DFT results

When Pt2Si3 (P-4c2) is calculated with r2SCAN, the enthalpy of formation is -0.2 eV per atom.

When NaPb2S4Y (#10) is calculated with HSE06, the enthalpy of formation is -1.2 eV per atom.

We ran r2SCAN-L on Bi2Cs3Rb3 (#156) (remark: doubtful: it includes the strain energy of another functional's geometry) and found that its enthalpy of formation is -0.4 eV per atom.

When IrNTi3 (#221) is calculated with vdW-DF-C09 (remark: doubtful: it includes the strain energy of another functional's geometry), the enthalpy of formation is -1.3 eV per atom.

We ran r2SCAN on Cr7Mo4NbTa2V2 (#121) and found that its enthalpy of formation is 0.2 eV per atom.

When CuDy2O4 (#139) is calculated with SevenNet-l3i5 (machine-learned potential), the enthalpy of formation is -2.7 eV per atom.

We ran OFR2 on F6NiRh (#147) (remark: doubtful: it includes the strain energy of another functional's geometry) and found that its enthalpy of formation is -1.7 eV per atom.

When Pd5Li2Sb (I4/mmm) is calculated with vdW-DF-cx (remark: doubtful: it includes the strain energy of another functional's geometry), the enthalpy of formation is -0.4 eV per atom.

When AlC2V5 (#71) is calculated with PET-OMat-S (machine-learned potential), the enthalpy of formation is -0.4 eV per atom.

We ran OFR2 on LiPtRhSc (#216) and found that its enthalpy of formation is -0.8 eV per atom.

We ran LAK on MgAu5P (P4/mmm) (remark: doubtful: it includes the strain energy of another functional's geometry) and found that its enthalpy of formation is 0.0 eV per atom.

We ran PBEsol on Ca3MgZn3 (Imm2) and found that its enthalpy of formation is -0.2 eV per atom.

We ran PBEsol+D3(BJ) on Cd2SiGeP3As (P1) (remark: doubtful: it includes the strain energy of another functional's geometry) and found that its enthalpy of formation is -0.1 eV per atom.

When CuInO5Sc2 (#156) is calculated with MS1, the enthalpy of formation is -2.3 eV per atom.

When CrLiS2 (#12) is calculated with PET-OMat-S (machine-learned potential), the enthalpy of formation is -1.0 eV per atom.

When rock salt germanium monosulfide (#225) is calculated with PET-OMAD-S (machine-learned potential) (remark: doubtful: it includes the strain energy of another functional's geometry), the enthalpy of formation is -0.3 eV per atom. Experiment gives GeS (orthorhombic, Pnma) a formation enthalpy of -69 kJ/mol.